Computed values

Crystal & Functional & Remark & Result \\
\hline
glassy (HfO$_2$)$_{0.571}$(Al$_2$O$_3$)$_{0.214}$(Sc$_2$O$_3$)$_{0.121}$(Y$_2$O$_3$)$_{0.093}$ & r²SCAN with HSE06's shift & a learned potential made the glass & theoretical E$_g$ (Tauc) 5.68 eV; index of refraction (n) for 633 nm light 1.973 \\
glassy (SiO$_2$)$_{0.684}$(Al$_2$O$_3$)$_{0.316}$ & r²SCAN+rVV10 & a learned potential made the glass & mass density 2.583 g/cm³; Young's modulus E 82.3 GPa; mean cation coordination number 4.19; mean bond length 1.711 angstrom; formation energy per atom -3.04 eV/atom \\